Simulation summary

When an In atom (bonded to 6 O at 2.11 to 2.40 Å) in amorphous In-Ga-Zn oxide (In:Ga:Zn = 2:3:1) (defect-free, quenched sample 8) is calculated with HSE06 on r2SCAN geometries (remark: such values missed their lab check, which had only other elements; a learned potential made the glass), the quadrupole coupling C_Q of ¹¹⁵In is 254 MHz.
When an In atom (with a share of the trapped electrons; neighbours O at 2.11, 2.15, 2.24 and 2.38 Å; nearest metal In at 3.15 Å; 2.01 Å from the defect) at an O vacancy (charge 0; the missing O was bonded to 4 In; nearest metals In at 2.0 Å, In at 2.1 Å, In at 2.3 Å, In at 2.8 Å and In at 3.4 Å) in In2O3 with an amorphous structure is calculated with HSE06 on r2SCAN geometries (remark: such values missed their lab check, which had only other elements; a learned potential made the glass; the structure isn't a minimum in HSE06; it may ionize in a larger cell), the quadrupole coupling C_Q of ¹¹⁵In is 366 MHz and the field-gradient asymmetry η is 0.69.
We ran HSE06 on r2SCAN geometries on an In atom (bonded to 5 O; to 6 O without the defect; 3.64 Å from the defect) at an O vacancy holding one H (charge +1; as H on metal; the missing O was bonded to 2 In and 2 Zn; nearest metals Zn at 1.5 Å, In at 2.2 Å, In at 2.3 Å, Zn at 2.3 Å and Zn at 3.4 Å) in amorphous In-Ga-Zn oxide (In:Ga:Zn = 3:1:1) (remark: such values missed their lab check, which had only other elements; a learned potential made the glass) and found that its quadrupole coupling C_Q of ¹¹⁵In is 234 MHz.
When an In atom (with a share of the trapped electrons; neighbours O at 2.14, 2.15 and 2.22 Å; nearest metal Zn at 2.69 Å; 3.23 Å from the defect) at an O vacancy holding one H (charge -1; as H on metal; the missing O was bonded to 2 In and 2 Zn; nearest metals Zn at 2.1 Å, Zn at 2.2 Å, In at 2.5 Å, In at 2.5 Å and In at 3.2 Å) in a-InZnO (In:Zn = 2:1) is calculated with DFT-r2SCAN (remark: such values missed their lab check, which had only other elements; a learned potential made the glass; the structure isn't a minimum in HSE06; it may ionize in a larger cell; metals trap two of the electrons, and in HSE06 such forms are almost never as stable as charge +1; includes a lasting rearrangement of the glass), the quadrupole coupling C_Q of ¹¹⁵In is 222 MHz and the field-gradient asymmetry η is 0.78.
When an In atom (bonded to 5 O; 3.52 Å from the defect) at an O vacancy (charge +2; the missing O was bonded to 3 In and 1 Ga; nearest metals In at 2.1 Å, Ga at 2.4 Å, In at 2.5 Å, In at 2.7 Å and Ga at 3.3 Å) in a-InGaO (In:Ga = 3:1) is calculated with LAK on r2SCAN geometries (remark: such values missed their lab check, which had only other elements; a learned potential made the glass), the quadrupole coupling C_Q of ¹¹⁵In is 162 MHz.
When an In atom (bonded to 5 O; 3.17 Å from the defect) at an O vacancy holding two H (charge +2; as one H on metal and a hydroxyl; the missing O was bonded to 1 In and 2 Zn; nearest metals Zn at 1.9 Å, Zn at 2.0 Å, In at 2.2 Å, Zn at 2.7 Å and Zn at 3.1 Å) in non-crystalline In–Ga–Zn oxide with [In]:[Ga]:[Zn] = 5:1:6 is calculated with LAK on r2SCAN geometries (remark: such values missed their lab check, which had only other elements; a learned potential made the glass; the sign means little, as η is near 1), the quadrupole coupling C_Q of ¹¹⁵In is 248 MHz.
We ran LAK on r2SCAN geometries on an In atom (bonded to 5 O; 3.70 Å from the defect) at an O vacancy holding one H (charge +1; as H on metal; the missing O was bonded to 1 In and 2 Ga; nearest metals Ga at 1.9 Å, In at 2.2 Å, Ga at 2.4 Å, Ga at 2.9 Å and Ga at 3.5 Å) in a-InGaO (In:Ga = 1:1) (remark: such values missed their lab check, which had only other elements; a learned potential made the glass; the sign means little, as η is near 1) and found that its quadrupole coupling C_Q of ¹¹⁵In is -185 MHz.
When an In atom (bonded to 6 O at 2.05 to 2.28 Å) in a-InZnO (In:Zn = 5:1) (defect-free, quenched sample 6) is calculated with DFT-r2SCAN (remark: such values missed their lab check, which had only other elements; a learned potential made the glass), the quadrupole coupling C_Q of ¹¹⁵In is 186 MHz and the field-gradient asymmetry η is 0.73.
We ran DFT-r2SCAN on an In atom (bonded to 5 O at 2.08 to 2.28 Å) in non-crystalline In–Ga–Zn oxide with [In]:[Ga]:[Zn] = 5:1:3 (defect-free, quenched sample 5) (remark: such values missed their lab check, which had only other elements; a learned potential made the glass; the sign means little, as η is near 1) and found that its quadrupole coupling C_Q of ¹¹⁵In is -125 MHz and its field-gradient asymmetry η is 0.93.
We ran HSE06 on r2SCAN geometries on an In atom (bonded to 6 O at 2.09 to 2.38 Å) in amorphous In-Zn oxide (In:Zn = 1:2) (defect-free, quenched sample 4) (remark: such values missed their lab check, which had only other elements; a learned potential made the glass) and found that its quadrupole coupling C_Q of ¹¹⁵In is 226 MHz.
We ran HSE06 on r2SCAN geometries on an In atom (bonded to 6 O; 3.43 Å from the defect) at an O vacancy (charge +2; the missing O was bonded to 3 In; nearest metals In at 2.2 Å, In at 2.3 Å, In at 2.5 Å, In at 3.4 Å and In at 3.4 Å) in a-InGaO (In:Ga = 2:1) (remark: such values missed their lab check, which had only other elements; a learned potential made the glass) and found that its quadrupole coupling C_Q of ¹¹⁵In is -246 MHz.
We ran HSE06 on r2SCAN geometries on an In atom (bonded to 6 O; 2.09 Å from the defect) at an O vacancy (charge +2; the missing O was bonded to 1 In and 2 Ga; nearest metals Ga at 1.9 Å, Ga at 2.1 Å, In at 2.1 Å, In at 3.3 Å and Ga at 3.5 Å) in non-crystalline In–Ga–Zn oxide with [In]:[Ga]:[Zn] = 3:2:1 (remark: such values missed their lab check, which had only other elements; a learned potential made the glass; includes a lasting rearrangement of the glass) and found that its quadrupole coupling C_Q of ¹¹⁵In is 222 MHz.
When an In atom (bonded to 5 O; 3.99 Å from the defect) at an O vacancy (charge 0; the missing O was bonded to 4 In; nearest metals In at 2.0 Å, In at 2.1 Å, In at 2.5 Å, In at 2.7 Å and Ga at 3.4 Å) in amorphous In-Ga-Zn oxide (In:Ga:Zn = 4:1:1) is calculated with HSE06 on r2SCAN geometries (remark: such values missed their lab check, which had only other elements; a learned potential made the glass), the quadrupole coupling C_Q of ¹¹⁵In is 327 MHz.
We ran DFT-r2SCAN on an In atom (bonded to 6 O at 2.06 to 2.48 Å) in non-crystalline In–Ga–Zn oxide with [In]:[Ga]:[Zn] = 10:1:1 (defect-free, quenched sample 6) (remark: such values missed their lab check, which had only other elements; a learned potential made the glass) and found that its quadrupole coupling C_Q of ¹¹⁵In is 322 MHz and its field-gradient asymmetry η is 0.82.